Calculated properties

Compound; System; Functional; Remark; Thermochemical threshold energy at 0 K [eV]
gas-phase dissociative ionization e⁻ + MeNO2 → CH2NO2⁺ (rearranged) + H + 2 e⁻; parent molecule: nitromethane; CCSD(T)//ωB97X-D3(BJ); -; 13.50
gas-phase dissociative ionization e⁻ + MoCp(CO)(NO) → Mo(CO)(NO) + Cp⁺ + 2 e⁻; -; ωB97M-V//ωB97X-D3(BJ); "not checked against measurements; the double hybrid and the other functionals disagree; a ground state's spin is unsure"; 12.89
gas-phase reaction e + SbF2Cl → SbF2 + Cl⁺ + 2e; -; CCSD(T)//ωB97X-D3(BJ); not checked against measurements; 16.52
gas-phase SeCl⁺ production via e⁻ + Se(SiH3)Cl → SeCl⁺ + SiH3 + 2e⁻; -; B2GP-PLYP-D3(BJ)//ωB97X-D3(BJ); not checked against measurements; 12.25
gas-phase negative ion formation via e⁻ + CH2(SiH3)2 → SiH3CH2SiH2 + H⁻; parent molecule: 1,3-disilapropane; ωB97M-V//ωB97X-D3(BJ); not checked against measurements; 3.16
the gas-phase ion-pair formation e⁻ + In(CH2tBu)Cl2 → In(CH2tBu)Cl⁺ + Cl⁻ + e⁻; -; B2GP-PLYP-D3(BJ)//ωB97X-D3(BJ); not checked against measurements; 6.90
dissociative electron attachment to gas-phase TaH2F yielding TaH2⁻ + F; -; ωB97M-V//ωB97X-D3(BJ); "not checked against measurements; a ground state's spin is unsure"; 5.98
the gas-phase ion-pair formation e⁻ + BMeBr2 → BBr2⁺ + CH3⁻ + e⁻; -; ωB97M-V//ωB97X-D3(BJ); not checked against measurements; 11.53
gas-phase dissociative ionization e⁻ + PGMEA → CH3OCH2CHCH3⁺ (rearranged) + OAc + 2 e⁻; parent molecule: 1-methoxy-2-propyl acetate; PBE0-D3(BJ)//ωB97X-D3(BJ); -; 9.58
gas-phase dissociative ionization e⁻ + GeCl3(OMe) → GeCl2(OMe)⁺ + Cl + 2 e⁻; -; ωB97M-V//ωB97X-D3(BJ); not checked against measurements; 11.90
gas-phase reaction e + TaO(NH2)2 → Ta(NH2)2 + O⁺ + 2e; -; B2GP-PLYP-D3(BJ)//ωB97X-D3(BJ); not checked against measurements; 22.02
gas-phase dissociative ionization e⁻ + i-C3F7OCH3 → CF3CF(O)CF3 + CH3⁺ + 2 e⁻; parent molecule: heptafluoroisopropyl methyl ether; r²SCAN-D4//ωB97X-D3(BJ); -; 13.42
gas-phase dissociative electron attachment e⁻ + PH2(iPr) → PH(iPr) + H⁻; -; B2GP-PLYP-D3(BJ)//ωB97X-D3(BJ); not checked against measurements; 2.83
gas-phase dissociative ionization e⁻ + SiMe2(OiPr) → SiMe2 + OiPr⁺ (rearranged) + 2 e⁻; -; ωB97M-V//ωB97X-D3(BJ); not checked against measurements; 9.24
reaction AlF2(g) + e⁻ → AlF⁺(g) + F(g) + 2e⁻; -; ωB97M-V//ωB97X-D3(BJ); not checked against measurements; 14.06
reaction SiH2ClBr(g) + e⁻ → SiH2Cl⁺(g) + Br(g) + 2e⁻; -; B2GP-PLYP-D3(BJ)//ωB97X-D3(BJ); not checked against measurements; 11.75